{"formula": "Ca3CdO4", "sg": "Cmmm", "case": "start: HSE06", "xc": "G0W0 from HSE06", "least direct gap by G0W0 from HSE06 [eV]": 5.49, "excess of the least direct gap over the band gap by G0W0 from HSE06 [eV]": 0.38}
{"formula": "AlCo2Si2", "sg": "P-3m1", "case": "v_Co^{0}, Co-rich conditions", "xc": "DFT-r2SCAN", "formation energy [eV]": 1.1}
{"formula": "Zn2MgS3", "sg": "Cmc21", "xc": "G0W0 with spin-orbit coupling", "theoretical band gap [eV]": 4.3}
{"formula": "Au2TeS", "sg": "Cm", "xc": "DFT-r2SCAN", "energy of the cheapest swap of two unlike atoms [eV]": 1.64}